Calculated properties

formula  space group  system  theory  remark  nominal tensile strain at the stress maximum [%]
C  Fd-3m  in tension along [210], other stresses relaxed  RPBE  not checked against measurements; in r2SCAN an instability sets in before the peak  22.5